Computed values

Task: estimate the DFT (LDA) result for the orthorhombic CuAu(100) surface (Pmmn) (film thickness 4.2 Å) (remark: doubtful: it includes the strain energy of another functional's geometry).
Answer: surface energy 1.73 J/m2

Q: What does DFT-PBEsol give for a neutral H interstitial in Pb2AlNbO6 (Pm) (30-atom cell, from the pure elements)?
A: The formation energy is 1.02 eV.

Q: What does DFT-PBE give for the hexagonal Ge3Si(10-10) surface (P63mc) (3.5 Å layer with hydrogen surface passivation)?
A: The distance between the film's outermost nuclei other than H is 2.261 Å and the shortest distance between two atoms other than H is 2.414 Å.

Q: What does PET-OMAD-S (machine-learned potential) give for monoclinic Sn3TiS4Se4 (C2/m)?
A: The bulk modulus is 36 GPa.

Q: What does r2SCAN+D3(BJ) give for monoclinic In4Se3S (Pm)?
A: The volume is 28.8 Å³/atom.

Task: estimate the DFT (LDA) result for the C54 titanium disilicide(001) surface (Fddd) (film thickness 10.6 Å) (remark: doubtful: it includes the strain energy of another functional's geometry).
Answer: surface energy 2.25 J/m2

Task: estimate the DFT-PBEsol result for rhombohedral AlSc (R-3m) (ε_biaxial = +4.5%, strain plane (111)).
Answer: density of states within about 0.4 eV of the Fermi level 0.593 states/eV per atom

Q: What does DFT (LDA) give for zircon-type hafnium silicate?
A: The mean electronic relative permittivity is 3.961.
Experimentally, HfSiO4 (phase not stated) has an electronic permittivity of 3.8.